Computed values

When NaNpO4H2 in P2_12_12_1, orthorhombic is calculated with r2SCAN, the net spin moment is 0.25 Bohr magnetons per atom. When ordered Ba3Sr0.25Ca0.75Ru2O9 in P-3m1, trigonal is calculated with r2SCAN, the mean Bader charge on barium atoms is 1.62 e, the mean Bader charge on strontium atoms is 1.60 e, the mean Bader charge on calcium atoms is 1.56 e, the mean Bader charge on ruthenium atoms is 2.05 e and the mean Bader charge on oxygen atoms is -1.17 e. We ran r2SCAN on GaInMgY in Pmmm, orthorhombic and found that its EFG Vzz (Y) is 1.67 ×10²¹ V/m², its electric field gradient asymmetry η at the yttrium nucleus is 0.94, its EFG Vzz (Mg) is 0.63 ×10²¹ V/m², its electric field gradient asymmetry η at the magnesium nucleus is 0.69, its size of the Mg NMR quadrupolar coupling CQ is 3.06 MHz and its highest-frequency Mg NQR line is 0.851 MHz. When ordered IrGe0.75Si0.25 in Pm, monoclinic is calculated with r2SCAN, the E_f is -0.43 eV per atom. When PbRb6Br8 in R-3, rhombohedral is calculated with r2SCAN+rVV10, the effective mass of conduction electrons within the a–b plane is 2.2 m_e and the electron mass parallel to the c-axis is 2.6 m_e. When Ba2Y2Mn4O11 in Cmmm is calculated with r2SCAN+U, the E_hull is 20 meV/atom and the crystal density is 6.02 g/cm3. When La4Mg3Co in P4/mmm is calculated with r2SCAN, the μ0M is 0.062 T and the spin polarization at the Fermi level is 16 %. When Ga3Au6Sr2 in R-3c, rhombohedral is calculated with r2SCAN, the B0 is 90 GPa. When Ga8Zn in I4/mmm, tetragonal is calculated with r2SCAN, the worst-axis ρ0λ is 7.08 ×10⁻¹⁶ Ω m². We ran r2SCAN on BiAg5F8 in I-4, tetragonal and found that its mean Bader charge on silver atoms is 0.76 e, its mean Bader charge on bismuth atoms is 2.25 e and its mean Bader charge on fluorine atoms is -0.76 e. We ran HSE06 on dibenzotetrathiafulvalene in Cc, monoclinic and found that its computed E_gap is 2.83 eV. When TiSc4Sb5 in I4/mmm, tetragonal is calculated with r2SCAN, the net spin moment is 0.00 Bohr magnetons per atom.